HSE06 gives a missing hafnium atom in m-HfO₂ (net spin 0 μB at charge -2 and 1 μB at charge -3, in a metastable form at charge -2) (remark: one charge is never the lowest (negative U); from an extrapolated curve; such values missed their lab check) a relaxation energy (charge -2, from the geometry of charge -3) of 2.28 eV.

HSE06 predicts that S on O's site next to a vacancy of O in alpha-quartz SiO2 (P3221) (net spin 1 μB at charge +1 and 0 μB at charge 0, in a metastable form at charge 0) (remark: one charge is never the lowest (negative U); such values missed their lab check) has a relaxation energy (charge +1, from the geometry of charge 0) of 1.42 eV, a Huang Rhys factor (charge +1, from the geometry of charge 0) of 33, an effective phonon energy (charge +1, along the +1/0 configuration coordinate) of 35 meV, a relaxation energy (charge 0, from the geometry of charge +1) of 1.48 eV, a Huang Rhys factor (charge 0, from the geometry of charge +1) of 33 and an effective phonon energy (charge 0, along the +1/0 configuration coordinate) of 38 meV.